With RPBE on rescaled r2SCAN geometries, we obtain for F trapped at a vacancy of Si in CoSi2 in Fm-3m (remark: not checked against measurements) a log₁₀(N_vac/N_host) for a trapped F fraction of 0.5 at T = 100 °C of -14.5, a log₁₀(N_vac/N_host) for a trapped F fraction of 0.5 at T = 400 °C of -7.8 and a log₁₀(N_vac/N_host) for a trapped F fraction of 0.5 at T = 800 °C of -4.7.

Calculations on F trapped at a vacancy of Mo in Mo2C in Pbcn with PBEsol on rescaled r2SCAN geometries (remark: not checked against measurements) yield a log₁₀(N_vac/N_host) for a trapped F fraction of 0.5 at T = 100 °C of -33.4, a log₁₀(N_vac/N_host) for a trapped F fraction of 0.5 at T = 400 °C of -18.5 and a log₁₀(N_vac/N_host) for a trapped F fraction of 0.5 at T = 800 °C of -11.6.